First-principles data

When an inhibitor layer of CF3COOH (bound by CF3COOH + NH2* → C2O2F3* + NH3) on amorphous Si3N4 with 4.3 NH2 and 4.3 NH per nm² (1.16 nm² cell) is calculated with rev-vdW-DF2//r2SCAN+rVV10 (remark: r2SCAN+rVV10 missed its lab check on layers' densities and losses; one patch of a glass that a learned potential made; the slab has a lower form), the saturation uptake per unit area, until sites run out or further molecules gain over 0.7 eV less than the first is 3.4 molecules per nm².

When an inhibitor layer of CF3COOH (bound by CF3COOH → C2OF3* + O* + ½ H2) on bare molybdenum(110) (1.54 nm² supercell) is calculated with RPBE//r2SCAN+rVV10 (remark: r2SCAN+rVV10 missed its lab check on layers' densities and losses; the first product reacted further), the saturation uptake per unit area, until sites run out or further molecules gain over 2.0 eV less than the first is 3.3 molecules per nm².

We ran optB88-vdW//r2SCAN+rVV10 on an inhibitor layer of 3-hexyne (bound by hexyne → C6H9* + ½ H2) on bare tungsten(110) (1.48 nm² supercell) (remark: r2SCAN+rVV10 missed its lab check on layers' densities and losses) and found that its saturation uptake per unit area, until sites run out or further molecules gain over 2.0 eV less than the first is 3.4 molecules per nm².

When an inhibitor layer of hexamethyldisilazane (bound by SiMe3(NHSiMe3) + H* → SiC3H9* + SiC3H11N) on amorphous Al2O3 with 7.2 OH per nm² (1.11 nm² cell) is calculated with optB88-vdW//r2SCAN+rVV10 (remark: r2SCAN+rVV10 missed its lab check on layers' densities and losses; one patch of a glass that a learned potential made; the slab has a lower form; this layer may not form), the saturation uptake per unit area, until sites run out or further molecules gain over 0.5 eV less than the first is 2.7 molecules per nm².

We ran ωB97M-V//r2SCAN+rVV10 on an inhibitor layer of pinacolborane (bound by HBpin + H* → BC6H12O2* + H2) on amorphous HfO₂ film surface with an areal OH density of 6.7/nm² (1.19 nm² supercell) (remark: r2SCAN+rVV10 missed its lab check on layers' densities and losses; one patch of a glass that a learned potential made; sensitive to the site; the full layer is bonded otherwise than a lone molecule) and found that its saturation uptake per unit area, until sites run out or further molecules gain over 1.1 eV less than the first is 3.3 molecules per nm².

When an inhibitor layer of pivalic acid (bound by tBuCOOH + OH* → C5H9O2* + H2O) on methylated amorphous SiO2 (a model of SiOCH), with 2.8 Si-CH3 and 1.4 OH per nm² (1.45 nm² cell) is calculated with optB88-vdW//r2SCAN+rVV10 (remark: r2SCAN+rVV10 missed its lab check on layers' densities and losses; another form might fill its gaps; one patch of a glass that a learned potential made; the slab may have a lower form; this layer may not form), the saturation uptake per unit area, until sites run out or further molecules gain over 0.6 eV less than the first is 1.4 molecules per nm².

When an inhibitor layer of N,N-dimethylaniline (bound by PhNMe2 → C8H10N* + ½ H2) on bare ruthenium(0001) (1.57 nm² supercell) is calculated with r2SCAN+rVV10 (remark: this method missed its lab check on layers' densities and losses), the saturation uptake per unit area, until sites run out or further molecules gain over 2.0 eV less than the first is 1.9 molecules per nm².

When an inhibitor layer of acetylacetone (enol) (bound by Hacac → C5H7O2* + ½ H2) on bare copper(111) (1.48 nm² supercell) is calculated with rev-vdW-DF2//r2SCAN+rVV10 (remark: r2SCAN+rVV10 missed its lab check on layers' densities and losses), the saturation uptake per unit area, until sites run out or further molecules gain over 0.5 eV less than the first is 2.7 molecules per nm².

When an inhibitor layer of butyl(dimethylamino)dimethylsilane (bound by SiMe2(nBu)(NMe2) → SiC8H20N* + ½ H2) on clean TiN(100) (1.78 nm² supercell) is calculated with rev-vdW-DF2//r2SCAN+rVV10 (remark: r2SCAN+rVV10 missed its lab check on layers' densities and losses; this layer may not form), the saturation uptake per unit area, until sites run out or further molecules gain over 0.5 eV less than the first is 1.7 molecules per nm².